Simulation summary

orthorhombic B3NP2 in Imm2, +1.5% [010] uniaxial strain; M11-L; calculated band gap: 1.01 eV
InAl3N3As in R3m, +1.5% biaxial strain in the (0001) plane; vdW-DF2 (remark: doubtful); E_strain: 3.977 meV per atom
NbRu2Pt in P4/mmm, +2.25% shear strain between [100] and [001]; PET-OMat-S (machine-learned potential); E_strain: 4.705 meV per atom; τ: 4.417 GPa
antifluorite lithium telluride in Fm-3m, biaxially strained by -1% in the (001) plane; r2SCAN meta-GGA (remark: without LO-TO splitting); top zone-centre optical mode: 310 cm-1
La2Cu in I4/mcm; vdW-DF-cx (remark: doubtful: it relaxed to a cell whose proportions differ from the given one's by over 8%); volume: 26.6 A^3/atom
rhombohedral NiAuAg2 in R3m; HISS; electronic DOS in a window of about ±0.2 eV centered on the Fermi energy: 0.262 states/eV per atom; spin polarisation of the electronic states near the Fermi level: -14.57 %; highest spin magnetic moment among all atomic sites: 1.262 Bohr magnetons
TiMo3S6Te2 in P3m1, -1.5% biaxial strain in the (0001) plane; rVV10; lowest Γ-point phonon frequency excluding acoustic modes (imaginary reported as negative): 16.37 cm-1
arsenopyrite-type iridium pernitride, under uniaxial strain of +1.5% in the [100] direction, other dimensions fixed; HSE06 hybrid DFT (remark: without LO-TO splitting); top zone-centre optical mode: 948 cm-1
CaAl2O4 in P21/m; HSE06 hybrid DFT; calculated minimum direct band gap: 6.892 eV
monoclinic Hf2SnBiSb2 in Cm; DFT (PBEsol); polycrystalline longitudinal sound velocity: 3.777 km s⁻¹; speed of sound (shear waves, polycrystal): 2.056 km s⁻¹; Debye temperature from elastic wave velocities: 237.2 K
trigonal Sc2InN3 in P-3m1; HSE06 hybrid DFT; calculated minimum direct band gap: 3.349 eV
cubic germanium tetrafluoride (GeF4) in I-43m, at p = 2 GPa; PBEsol+D3 (remark: without LO-TO splitting); top zone-centre optical mode: 767 cm-1